{"formula": "monoclinic sodium lithium indium oxide (Na3Li2InO4)", "sg": "C2", "xc": "GAM", "remark": "doubtful: it includes the strain energy of another functional's geometry", "energy of mixing from Li5InO4 and Na5InO4 in the C2/m structure [meV/atom]": 47.65}